| Formula | Method | Smallest bond length between C of the adsorbate and Rh of the surface [Å] | Smallest bond length between N of the adsorbate and Rh of the surface [Å] | d_C–H of the adsorbed species [Å] | d_C–N of the adsorbed species [Å] | d_N–H of the adsorbed species [Å] |
|---|---|---|---|---|---|---|
| CH₂NH adsorbed on the Rh(111) surface | rev-vdW-DF2 | 2.08 | 2.06 | 1.10 | 1.44 | 1.03 |